DFT results

Ti4Fe (No. 87) (pressure: 3 GPa) was studied in DFT-PBEsol, where its density of states within about 0.2 eV of the Fermi energy equals 1.268 states/eV per atom.

TiAuZnAl (No. 47) was studied in SG4, where its density of states within about 0.2 eV of the Fermi energy equals 0.549 states/eV per atom and its average Fermi velocity equals 4.481 10⁵ m/s.

Ti2NbBi (No. 123) was studied in hybrid DFT (HSE06), where its density of states within about 0.2 eV of the Fermi energy equals 0.607 states/eV per atom, its average Fermi velocity equals 4.098 10⁵ m/s, its VRH shear modulus G equals 68.44 GPa, its VRH Young's modulus equals 175.3 GPa, its elastic stiffness c11 equals 219.8 GPa and its elastic stiffness c12 equals 94.96 GPa.

Within WC, Mg3Y4Al (No. 123) is found to have a density of states within about 0.2 eV of the Fermi energy of 1.005 states/eV per atom.

Within DFT-PBEsol, ScNiAl2 (No. 63) is found to have a density of states within about 0.2 eV of the Fermi energy of 0.432 states/eV per atom, a VRH shear modulus G of 68.67 GPa, a VRH Young's modulus of 171.3 GPa, a Poisson's ratio νH in the Hill approximation of 0.248, a speed of sound (longitudinal, polycrystalline) of 6.983 km s⁻¹ and a S-wave velocity of the polycrystalline material of 4.045 km s⁻¹.

Experimentally, CoNi3 (Fm-3m) has an ordered moment of 1.9 μB (for Co, neutron diffraction). CoNi3 (No. 139) was studied in hybrid DFT (HSE06) (remark: doubtful: the cell isn't fully relaxed), where its density of states within about 0.2 eV of the Fermi energy equals 0.319 states/eV per atom, its spin polarization near the Fermi level equals -34.55 % and its maximum local spin moment equals 2.294 μB.

In2SnPb (I-4m2) (+2% uniaxial strain along [010], other dimensions held) was studied in DFT (r2SCAN), where its density of states within about 0.2 eV of the Fermi energy equals 0.521 states/eV per atom, its energy relative to the unstrained structure equals 1.905 meV atom⁻¹ and its uniaxial stress (+ tensile, − compressive) equals 1.022 GPa.

Within OFR2, ScHfZr2 (No. 65) is found to have a density of states within about 0.2 eV of the Fermi energy of 1.424 states/eV per atom and an average Fermi velocity of 3.387 10⁵ m/s.

Y2ScMg (P4mm) was studied in hybrid DFT (HSE06), where its density of states within about 0.2 eV of the Fermi energy equals 0.943 states/eV per atom and its average Fermi velocity equals 2.619 10⁵ m/s.

Within DFT (r2SCAN), HfPt2Ge3 (No. 6) is found to have a density of states within about 0.2 eV of the Fermi energy of 0.518 states/eV per atom, a polarization-averaged intraband plasma energy of 3.530 eV and a bulk resistivity × MFP, directional mean of 18.83 10⁻¹⁶ Ω m².

Within r2SCAN+SOC, Hf4W (No. 87) is found to have a density of states within about 0.2 eV of the Fermi energy of 1.180 states/eV per atom.

V2PdCu (No. 123) (using the V2NiCu cell parameters) was studied in DFT (LDA), where its density of states within about 0.2 eV of the Fermi energy equals 0.934 states/eV per atom and its average Fermi velocity equals 3.795 10⁵ m/s.

When SrFeO3 (Pm-3m) is measured, the ordered moment is 2.7 μB (perovskite, for Fe, 77 K, helical spin structure). Within DFT-PBEsol, cubic perovskite strontium ferrate(IV) (No. 221) is found to have a density of states within about 0.2 eV of the Fermi energy of 0.223 states/eV per atom, a spin polarization near the Fermi level of -31.09 % and a maximum local spin moment of 2.786 μB.

La2Ni3Sn (No. 187) was studied in DFT-PBEsol, where its density of states within about 0.2 eV of the Fermi energy equals 0.768 states/eV per atom, its VRH shear modulus G equals 16.70 GPa, its VRH Young's modulus equals 47.07 GPa, its elastic stiffness c11 equals 127.2 GPa, its elastic stiffness c12 equals 110.7 GPa and its elastic stiffness c13 equals 61.60 GPa.

Pd4Ni (Immm) was studied in PBEsol+SOC, where its density of states within about 0.2 eV of the Fermi energy equals 1.738 states/eV per atom, its maximum local spin moment equals 0.925 μB and its largest magnitude of the atomic orbital moment μL equals 0.098 μB.

Sc4Au3In (No. 166) was studied in SOGGA, where its density of states within about 0.2 eV of the Fermi energy equals 0.802 states/eV per atom.

Zr2GaBi3 (No. 115) was studied in hybrid DFT (HSE06), where its density of states within about 0.2 eV of the Fermi energy equals 0.342 states/eV per atom.

RhAg2Zn4 (No. 139) was studied in DFT (r2SCAN), where its density of states within about 0.2 eV of the Fermi energy equals 0.310 states/eV per atom.

IrPt2 (No. 164) was studied in optB88-vdW, where its density of states within about 0.2 eV of the Fermi energy equals 1.648 states/eV per atom, its average Fermi velocity equals 3.755 10⁵ m/s, its polarization-averaged intraband plasma energy equals 7.546 eV, its ab-plane unscreened plasma frequency equals 7.691 eV, its ħω_p,c equals 7.247 eV and its bulk resistivity × MFP, directional mean equals 4.441 10⁻¹⁶ Ω m².

Ga2Al2N3Sb (No. 35) was studied in M11-L, where its density of states within about 0.2 eV of the Fermi energy equals 0.192 states/eV per atom.

Within hybrid DFT (HSE06), VGe (P213) is found to have a density of states within about 0.2 eV of the Fermi energy of 0.339 states/eV per atom.

Within mBEEF, V3Rh (No. 223) (remark: doubtful: the average over energy may be far from the value at the Fermi level itself, and can even change the other way) is found to have a density of states within about 0.2 eV of the Fermi energy of 0.639 states/eV per atom.

Within rMS-RPBEl, Cu3Au-type Pt3Sn (biaxially strained by +1% in the (111) plane) is found to have a density of states within about 0.2 eV of the Fermi energy of 0.315 states/eV per atom, an average Fermi velocity of 3.159 10⁵ m/s, an energy relative to the unstrained structure of 3.160 meV atom⁻¹ and a mean biaxial stress (tension positive) of 3.116 GPa.

BaHfBi2 (R-3m) was studied in LDA (VWN), where its density of states within about 0.2 eV of the Fermi energy equals 0.255 states/eV per atom and its average Fermi velocity equals 5.464 10⁵ m/s.

Within DFT-PBEsol, ε-elemental iron (biaxially strained by +0.75% in the (11-20) plane) is found to have a density of states within about 0.2 eV of the Fermi energy of 1.219 states/eV per atom, an average Fermi velocity of 3.714 10⁵ m/s, an energy relative to the unstrained structure of 2.238 meV atom⁻¹ and a mean biaxial stress (tension positive) of 5.029 GPa.

Within AM05, ZrTa2Al4 (No. 139) (remark: doubtful: the average over energy may be far from the value at the Fermi level itself, and can even change the other way) is found to have a density of states within about 0.2 eV of the Fermi energy of 0.318 states/eV per atom.

Within DFT-PBEsol, Ti4ZnCoN2 (Amm2) (-2.4% biaxial strain in the (010) plane) is found to have a density of states within about 0.2 eV of the Fermi energy of 0.576 states/eV per atom, an energy relative to the unstrained structure of 19.09 meV atom⁻¹ and a mean biaxial stress (tension positive) of -11.20 GPa.

VMnGa (I4mm) (+1.5% uniaxial strain along [001]) was studied in DFT-PBEsol, where its density of states within about 0.2 eV of the Fermi energy equals 1.049 states/eV per atom, its average Fermi velocity equals 2.080 10⁵ m/s, its energy relative to the unstrained structure equals 1.628 meV atom⁻¹ and its uniaxial stress (+ tensile, − compressive) equals 2.812 GPa.

Within TPSS, zirconium(IV) telluride (No. 166) is found to have a density of states within about 0.2 eV of the Fermi energy of 0.280 states/eV per atom and an average Fermi velocity of 4.550 10⁵ m/s.

Within TPSS, Y2ZrP3 (No. 139) is found to have a density of states within about 0.2 eV of the Fermi energy of 0.261 states/eV per atom.

CaYSn2 (No. 123) was studied in DFT (r2SCAN), where its density of states within about 0.2 eV of the Fermi energy equals 0.538 states/eV per atom, its average Fermi velocity equals 7.047 10⁵ m/s, its polarization-averaged intraband plasma energy equals 5.617 eV, its ab-plane unscreened plasma frequency equals 6.306 eV, its ħω_p,c equals 3.891 eV and its bulk resistivity × MFP, directional mean equals 13.00 10⁻¹⁶ Ω m².

As measured, unstrained Pd (Fm-3m) has a plasma energy of 6.5 eV (crystalline, Drude fit), a plasma energy of 6.5 eV (crystalline, Drude range up to 0.16 eV, damping 0.16 eV, optical) and a plasma energy of 5.67 eV (from infrared Drude fit, optical). Within DFT (LDA), palladium (No. 225) (biaxially strained by +1.5% in the (111) plane, cell otherwise fixed) is found to have a density of states within about 0.2 eV of the Fermi energy of 2.341 states/eV per atom, an average Fermi velocity of 2.809 10⁵ m/s, a polarization-averaged intraband plasma energy of 7.100 eV, an ab-plane unscreened plasma frequency of 7.006 eV, a ħω_p,c of 7.284 eV and a bulk resistivity × MFP, directional mean of 4.156 10⁻¹⁶ Ω m².